Computed values

[r²SCAN+D3(BJ)-ATM] VHfS4 (space group P2/m): near-Fermi-level density of states (DOS, window half-width ≈ 0.2 eV) = 0.338 states/eV per atom, spin polarisation near the Fermi level = 88.75 %, max. atomic spin moment m_s = 1.135 Bohr magnetons
[PBE+D3(BJ)] SiO2 (space group Fd-3m, cubic), +2.4% strain along the [001] axis, no transverse cell relaxation: m_e* = 0.87 mₑ [measured: SiO2 (amorphous): electron mass 0.5 m_e (film, tunnelling effective mass, thermally grown thin oxide, Fowler-Nordheim tunnelling)]